Simulation summary

FH2Na3 (I4/mmm) by DFT-r2SCAN => calculated electronic band gap 4.5 eV